When substitutional Cl at the O site in a-InGaZnO with In:Ga:Zn = 10:1:1 (4-fold O site, pre-defect In–O distances 2.15/2.15/2.21/2.21 Å) is calculated with HSE06 (relaxed in HSE06) (remark: a learned potential made the glass; not checked against measurements; one site in one model), the Fermi level, counted upwards from the conduction band minimum, at which the ion takes two electrons and parts into a neutral O vacancy and a distant ion (charge +1) is -0.12 eV.
When substitutional F at the O site in a-InGaZnO with In:Ga:Zn = 2:1:2 (host O site with Ga/Zn/Zn/In neighbours originally at 1.94/1.98/1.99/2.22 Å) is calculated with r2SCAN (remark: a learned potential made the glass; not checked against measurements; one site in one model), the Fermi level, counted upwards from the conduction band minimum, at which the ion takes two electrons and parts into a neutral O vacancy and a distant ion (charge +1) is 1.12 eV.
We ran HSE06 on Cl-doped amorphous In-Zn-O (one Cl_O, In:Zn = 1:5) (at the oxygen position bound to zinc at 1.96, 1.98 and 2.00 Å and to indium at 2.23 Å before defect formation) (remark: a learned potential made the glass; not checked against measurements; one site in one model) and found that its Fermi level, counted upwards from the conduction band minimum, at which the ion takes two electrons and parts into a neutral O vacancy and a distant ion (charge +1) is 0.80 eV.
When F_O in a-Ga2O3 (Ga–O bond distances of 1.82, 1.84 and 1.89 Å at this oxygen site before the defect is introduced) is calculated with HISS (remark: a learned potential made the glass; not checked against measurements; one site in one model), the Fermi level, counted upwards from the conduction band minimum, at which the ion takes two electrons and parts into a neutral O vacancy and a distant ion (charge +1) is -0.41 eV.
When substitutional F at the O site in a-InGaZnO with In:Ga:Zn = 2:1:1 (4-fold O site, pre-defect In–O distances 2.10/2.17/2.19/2.38 Å) is calculated with HSE06 (relaxed in HSE06) (remark: a learned potential made the glass; not checked against measurements; one site in one model), the Fermi level, counted upwards from the conduction band minimum, at which the ion takes two electrons and parts into a neutral O vacancy and a distant ion (charge +1) is 0.53 eV.
When F-doped amorphous Ga-Zn-O (one F_O, Ga:Zn = 1:1) (O site originally coordinated by two Ga at 1.92 and 1.96 Å and two Zn at 2.00 and 2.21 Å) is calculated with HSE06 (remark: a learned potential made the glass; not checked against measurements; one site in one model), the Fermi level, counted upwards from the conduction band minimum, at which the ion takes two electrons and parts into a neutral O vacancy and a distant ion (charge +1) is 0.41 eV.
When substitutional F at the O site in a-InGaZnO with In:Ga:Zn = 1:4:1 (average of 3 substituted O sites with 1 In and 2 Ga neighbors) is calculated with HSE06 (remark: a learned potential made the glass; not checked against measurements; some of the neutral vacancies are shallow in r2SCAN, and may ionise in a larger cell), the Fermi level, counted upwards from the conduction band minimum, at which the ion takes two electrons and parts into a neutral O vacancy and a distant ion (charge +1) is 0.57 eV.
We ran r2SCAN on F on O's site in amorphous In-Ga-Zn oxide (In:Ga:Zn = 4:1:1) (at an O site originally bonded to Ga at 1.85 Å, Ga at 1.87 Å, In at 2.13 Å) (remark: a learned potential made the glass; not checked against measurements; one site in one model) and found that its Fermi level, counted upwards from the conduction band minimum, at which the ion takes two electrons and parts into a neutral O vacancy and a distant ion (charge +1) is 1.04 eV.
When F on O's site in amorphous In-Ga-Zn oxide (In:Ga:Zn = 1:2:1) (at an O site originally bonded to Ga at 1.95 Å, Ga at 1.98 Å, Zn at 2.03 Å, In at 2.16 Å) is calculated with HSE06 (remark: a learned potential made the glass; not checked against measurements; one site in one model), the Fermi level, counted upwards from the conduction band minimum, at which the ion takes two electrons and parts into a neutral O vacancy and a distant ion (charge +1) is 0.65 eV.
We ran HISS on Cl-doped amorphous In-Zn-O (one Cl_O, In:Zn = 1:3) (at the oxygen position bound to zinc at 1.98, 2.03 and 2.04 Å and to indium at 2.06 Å before defect formation) (remark: a learned potential made the glass; not checked against measurements; one site in one model) and found that its Fermi level, counted upwards from the conduction band minimum, at which the ion takes two electrons and parts into a neutral O vacancy and a distant ion (charge +1) is 0.23 eV.
We ran DD-PBE0 on substitutional Cl at the O site in a-InGaZnO with In:Ga:Zn = 1:1:2 (on the oxygen site formerly bound to zinc at 1.98 and 2.13 Å and to indium at 2.11 and 2.21 Å) (remark: a learned potential made the glass; not checked against measurements; one site in one model; includes a lasting rearrangement of the glass) and found that its Fermi level, counted upwards from the conduction band minimum, at which the ion takes two electrons and parts into a neutral O vacancy and a distant ion (charge +1) is 0.08 eV.
When substitutional F at the O site in a-InGaZnO with In:Ga:Zn = 2:3:1 (on a host O site, original nearest neighbours Ga (1.86 Å), Ga (1.87 Å) and In (2.30 Å)) is calculated with DD-PBE0 (remark: a learned potential made the glass; not checked against measurements; one site in one model; includes a lasting rearrangement of the glass), the Fermi level, counted upwards from the conduction band minimum, at which the ion takes two electrons and parts into a neutral O vacancy and a distant ion (charge +1) is 0.21 eV.
When Cl-doped amorphous Ga-Zn-O (one Cl_O, Ga:Zn = 1:5) (on a host O site, original nearest neighbours Ga (1.80 Å), Ga (1.82 Å) and Zn (1.96 Å)) is calculated with DD-PBE0 (remark: a learned potential made the glass; not checked against measurements; one site in one model; includes a lasting rearrangement of the glass), the Fermi level, counted upwards from the conduction band minimum, at which the ion takes two electrons and parts into a neutral O vacancy and a distant ion (charge +1) is 0.05 eV.
We ran HSE06 on substitutional F at the O site in a-InGaZnO with In:Ga:Zn = 5:1:6 (avg. over sites) (remark: a learned potential made the glass; not checked against measurements; some of the neutral vacancies are shallow in r2SCAN, and may ionise in a larger cell) and found that its Fermi level, counted upwards from the conduction band minimum, at which the ion takes two electrons and parts into a neutral O vacancy and a distant ion (charge +1) is 0.61 eV.
When Cl on O's site in amorphous InGaZnO4 of low density (5.24 g/cm³) (mean over sites) is calculated with HISS (remark: a learned potential made the glass; not checked against measurements), the Fermi level, counted upwards from the conduction band minimum, at which the ion takes two electrons and parts into a neutral O vacancy and a distant ion (charge +1) is 0.21 eV.
We ran HSE06 (relaxed in HSE06) on F on O's site in amorphous In-Ga-Zn oxide (In:Ga:Zn = 3:1:1) (at an O site originally bonded to In at 2.12 Å, In at 2.24 Å, In at 2.34 Å, In at 2.37 Å) (remark: a learned potential made the glass; not checked against measurements; one site in one model; includes a lasting rearrangement of the glass) and found that its Fermi level, counted upwards from the conduction band minimum, at which the ion takes two electrons and parts into a neutral O vacancy and a distant ion (charge +1) is 0.86 eV.
When F on O's site in amorphous In-Ga-Zn oxide (In:Ga:Zn = 4:2:3) (at an O site originally bonded to In at 2.05 Å, In at 2.10 Å, In at 2.11 Å) is calculated with HSE06 (relaxed in HSE06) (remark: a learned potential made the glass; not checked against measurements; one site in one model), the Fermi level, counted upwards from the conduction band minimum, at which the ion takes two electrons and parts into a neutral O vacancy and a distant ion (charge +1) is 0.48 eV.
When Cl on O's site in amorphous In-Zn oxide (In:Zn = 1:1) (at an O site originally bonded to Zn at 1.95 Å, In at 2.05 Å, In at 2.11 Å) is calculated with HSE06 (remark: a learned potential made the glass; not checked against measurements; one site in one model; includes a lasting rearrangement of the glass), the Fermi level, counted upwards from the conduction band minimum, at which the ion takes two electrons and parts into a neutral O vacancy and a distant ion (charge +1) is 0.80 eV.
We ran DD-PBE0 on Cl on O's site in amorphous Ga-Zn oxide (Ga:Zn = 1:2) (mean over sites) (remark: a learned potential made the glass; not checked against measurements) and found that its Fermi level, counted upwards from the conduction band minimum, at which the ion takes two electrons and parts into a neutral O vacancy and a distant ion (charge +1) is -0.46 eV.
We ran HSE06 (relaxed in HSE06) on F-doped amorphous In-Ga-O (one F_O, In:Ga = 1:5) (on a host O site, original nearest neighbours Ga (1.87 Å), Ga (1.89 Å) and In (2.13 Å)) (remark: a learned potential made the glass; not checked against measurements; one site in one model) and found that its Fermi level, counted upwards from the conduction band minimum, at which the ion takes two electrons and parts into a neutral O vacancy and a distant ion (charge +1) is 0.38 eV.
We ran HISS on F-doped amorphous In-Zn-O (one F_O, In:Zn = 5:1) (O site originally coordinated by Zn (1.90 Å) and two In (2.09 and 2.22 Å)) (remark: a learned potential made the glass; not checked against measurements; one site in one model) and found that its Fermi level, counted upwards from the conduction band minimum, at which the ion takes two electrons and parts into a neutral O vacancy and a distant ion (charge +1) is 1.64 eV.
When F_O in a-In2O3 (In–O bond distances of 2.07, 2.08 and 2.14 Å at this oxygen site before the defect is introduced) is calculated with HSE06 (remark: a learned potential made the glass; not checked against measurements; one site in one model), the Fermi level, counted upwards from the conduction band minimum, at which the ion takes two electrons and parts into a neutral O vacancy and a distant ion (charge +1) is 0.93 eV.